Computed values

Task: estimate the r2SCAN meta-GGA result for ordered TiSb<sub>0.5</sub>P<sub>0.5</sub> [P6<sub>3</sub>/mmc].
Answer: ρ(300 K) 31.4 μΩ·cm